First-principles data

ferroelectric orthorhombic HfO2, v_O defect, charge -1, spin 1/2, on the O site with 4 Hf at a mean 2.18 Å, about C1 symmetry, nucleus: O with 3 Hf at 2.04 to 2.13 Å, 4.41 Å from the atom with the most spin | DD-PBE0 on HSE06 geometries (remark: the electron may be partly the host's own) | isotropic ¹⁷O hyperfine constant A_iso -6.45 MHz | axial component of the ¹⁷O hyperfine tensor, (A∥ − A_iso)/2 -1.81 MHz | CQ(¹⁷O) 1.51 MHz | Voronoi atomic spin population ρ 0.028 electrons
low quartz (SiO2), Tc_Si defect, charge +2, spin 1/2, about C2 symmetry, nucleus: O with 1 Si at 1.73 Å and 1 Tc at 1.75 Å, 1.75 Å from the atom with the most spin, mean of 2 alike | HSE06 | isotropic ¹⁷O hyperfine constant A_iso -5.60 MHz | axial component of the ¹⁷O hyperfine tensor, (A∥ − A_iso)/2 -14.6 MHz | CQ(¹⁷O) -4.19 MHz | nuclear quadrupole coupling asymmetry η 0.49 | Voronoi atomic spin population ρ 0.061 electrons | local s-channel spin population (PAW-sphere projection) 0.001 electrons